Simulation summary

Mg₂Pd₈In (C2/m)
functional: DFT (r2SCAN)
Drude plasma energy ħΩ_p: 4.37 eV
Fermi-surface rms average of vF: 6.26 ×10⁵ m/s
product of electrical resistivity ρ and carrier mean free path λ: 17.3 ×10⁻¹⁶ Ω m²
ħω_p,min: 3.51 eV
ωp,max: 4.93 eV
ρλ along the most favorable axis: 14.4 ×10⁻¹⁶ Ω m²

HfZr₂Fe₄As₄ (Pm)
functional: DFT (r2SCAN)
Drude plasma energy ħΩ_p: 1.04 eV
Fermi-surface rms average of vF: 1.63 ×10⁵ m/s
product of electrical resistivity ρ and carrier mean free path λ: 80.0 ×10⁻¹⁶ Ω m²
ħω_p,min: 0.76 eV
ωp,max: 1.20 eV
ρλ along the most favorable axis: 62.6 ×10⁻¹⁶ Ω m²

Nb₃Fe₈Cu (R3m)
functional: DFT (r2SCAN)
Drude plasma energy ħΩ_p: 2.59 eV
Fermi-surface rms average of vF: 1.99 ×10⁵ m/s
product of electrical resistivity ρ and carrier mean free path λ: 17.2 ×10⁻¹⁶ Ω m²
ħω_p,min: 2.35 eV
ωp,max: 2.69 eV
ρλ along the most favorable axis: 15.6 ×10⁻¹⁶ Ω m²

Rh₂NbIn (Fm-3m)
functional: DFT (r2SCAN)
Drude plasma energy ħΩ_p: 3.51 eV
Fermi-surface rms average of vF: 2.90 ×10⁵ m/s
product of electrical resistivity ρ and carrier mean free path λ: 12.2 ×10⁻¹⁶ Ω m²
transport spin polarization: 24 %

CaLa₃Ru (Pmmm)
functional: DFT (r2SCAN)
Drude plasma energy ħΩ_p: 2.76 eV
Fermi-surface rms average of vF: 3.08 ×10⁵ m/s
product of electrical resistivity ρ and carrier mean free path λ: 22.1 ×10⁻¹⁶ Ω m²
ħω_p,min: 2.52 eV
ωp,max: 3.11 eV
ρλ along the most favorable axis: 18.2 ×10⁻¹⁶ Ω m²

VWMo₆ (P4/mmm)
functional: DFT (r2SCAN)
Drude plasma energy ħΩ_p: 6.81 eV
Fermi-surface rms average of vF: 7.57 ×10⁵ m/s
product of electrical resistivity ρ and carrier mean free path λ: 8.75 ×10⁻¹⁶ Ω m²
ħω_p,min: 6.72 eV
ωp,max: 6.86 eV
ρλ along the most favorable axis: 8.66 ×10⁻¹⁶ Ω m²

ScNi₆In₆ (Immm)
functional: DFT (r2SCAN)
Drude plasma energy ħΩ_p: 3.36 eV
Fermi-surface rms average of vF: 3.64 ×10⁵ m/s
product of electrical resistivity ρ and carrier mean free path λ: 17.5 ×10⁻¹⁶ Ω m²
ħω_p,min: 2.57 eV
ωp,max: 4.50 eV
ρλ along the most favorable axis: 11.0 ×10⁻¹⁶ Ω m²

V₄Mn₃Ir (Pmmm)
functional: DFT (r2SCAN)
Drude plasma energy ħΩ_p: 4.30 eV
Fermi-surface rms average of vF: 3.85 ×10⁵ m/s
product of electrical resistivity ρ and carrier mean free path λ: 12.0 ×10⁻¹⁶ Ω m²
ħω_p,min: 3.87 eV
ωp,max: 4.58 eV
ρλ along the most favorable axis: 9.40 ×10⁻¹⁶ Ω m²

Ca₃Zn₉Al₂ (Immm)
functional: DFT (r2SCAN)
Drude plasma energy ħΩ_p: 4.68 eV
Fermi-surface rms average of vF: 6.41 ×10⁵ m/s
product of electrical resistivity ρ and carrier mean free path λ: 15.3 ×10⁻¹⁶ Ω m²
ħω_p,min: 4.11 eV
ωp,max: 5.51 eV
ρλ along the most favorable axis: 11.6 ×10⁻¹⁶ Ω m²

V₆NiSi (Pm-3)
functional: DFT (r2SCAN)
Drude plasma energy ħΩ_p: 3.19 eV
Fermi-surface rms average of vF: 2.09 ×10⁵ m/s
product of electrical resistivity ρ and carrier mean free path λ: 11.1 ×10⁻¹⁶ Ω m²
transport spin polarization: -10 %

FeNi6Zn2 (P-62m)
functional: DFT (r2SCAN)
Drude plasma energy ħΩ_p: 5.36 eV
Fermi-surface rms average of vF: 4.41 ×10⁵ m/s
product of electrical resistivity ρ and carrier mean free path λ: 9.05 ×10⁻¹⁶ Ω m²
ħω_p,min: 4.61 eV
ωp,max: 6.60 eV
ρλ along the most favorable axis: 5.10 ×10⁻¹⁶ Ω m²

Zr₂IrGa (P2₁/m)
functional: DFT (r2SCAN)
Drude plasma energy ħΩ_p: 2.67 eV
Fermi-surface rms average of vF: 3.17 ×10⁵ m/s
product of electrical resistivity ρ and carrier mean free path λ: 23.7 ×10⁻¹⁶ Ω m²
ħω_p,min: 2.10 eV
ωp,max: 3.15 eV
ρλ along the most favorable axis: 18.6 ×10⁻¹⁶ Ω m²

Cr₄Ir₅Zn (P4/mmm)
functional: DFT (r2SCAN)
Drude plasma energy ħΩ_p: 3.94 eV
Fermi-surface rms average of vF: 2.89 ×10⁵ m/s
product of electrical resistivity ρ and carrier mean free path λ: 10.6 ×10⁻¹⁶ Ω m²
ħω_p,min: 2.52 eV
ωp,max: 4.49 eV
ρλ along the most favorable axis: 8.33 ×10⁻¹⁶ Ω m²

Sc4CuAg3 (P4/mmm)
functional: DFT (r2SCAN)
Drude plasma energy ħΩ_p: 4.80 eV
Fermi-surface rms average of vF: 5.02 ×10⁵ m/s
product of electrical resistivity ρ and carrier mean free path λ: 11.2 ×10⁻¹⁶ Ω m²
ħω_p,min: 4.71 eV
ωp,max: 4.85 eV
ρλ along the most favorable axis: 10.6 ×10⁻¹⁶ Ω m²

ordered RuTe₀.₅Se₁.₅ (Pm)
functional: r²SCAN+rVV10
Drude plasma energy ħΩ_p: 0.96 eV
Fermi-surface rms average of vF: 2.09 ×10⁵ m/s
product of electrical resistivity ρ and carrier mean free path λ: 148 ×10⁻¹⁶ Ω m²
ħω_p,min: 0.76 eV
ωp,max: 1.20 eV
ρλ along the most favorable axis: 111 ×10⁻¹⁶ Ω m²

BaZn₂Ga (Amm2)
functional: DFT (r2SCAN)
Drude plasma energy ħΩ_p: 3.74 eV
Fermi-surface rms average of vF: 5.30 ×10⁵ m/s
product of electrical resistivity ρ and carrier mean free path λ: 20.2 ×10⁻¹⁶ Ω m²
ħω_p,min: 3.08 eV
ωp,max: 4.09 eV
ρλ along the most favorable axis: 17.5 ×10⁻¹⁶ Ω m²